* Ca3 F2 Pb1 (space group Cmcm): DFT-r2SCAN m*h,a 0.65 m_0, effective mass of holes in the c direction 2.5 m_0, mh* along b 11 m_0
* Cr2 Eu1 O8 Rb1 (space group C2/m): DFT-r2SCAN m*h,a 4.8 m_0, mh* along b 16 m_0
* Rb2 S1 Te2 V1 (space group P-1): r²SCAN+rVV10 hole eff. mass (10° from a) 6.2 m_0, effective hole mass 19° away from the [01−1] direction 16 m_0, effective hole mass 12° away from the [1−1−1] direction 27 m_0
* At1 Se1 (space group P-1): r²SCAN+rVV10 hole effective mass at 12 degrees from the crystallographic c direction 0.060 m_0, effective hole mass 30° away from the [1−11] direction 1.1 m_0, effective hole mass at 12 degrees from the direction perpendicular to the a–c plane 6.4 m_0
* zinc telluride (space group P4₂/mnm): r²SCAN+rVV10 ab-plane hole mass 0.72 m_0, effective mass of holes in the c direction 0.99 m_0 [experimental value: ZnTe (phase not stated): hole mass = 0.6 m_e (directional geometric average mass); ZnTe (zincblende, F-43m): hole mass = 0.65 m_e (300 K)]
* BaRhF5 (space group P212121): DFT-r2SCAN m*h,a 30 m_0, effective mass of holes in the c direction 50 m_0
* BaY2CoO5 (space group Pnma): r²SCAN+U mh* along b 2.6 m_0, effective mass of holes in the c direction 27 m_0, m*h,a 43 m_0
* Ca1 Mn1 O8 P2 (space group C2/m): r²SCAN+U mh* along b 1.5 m_0, hole effective mass at 36 degrees from the crystallographic c direction 2.1 m_0, hole effective mass mh* at 36° from the (100) normal 19 m_0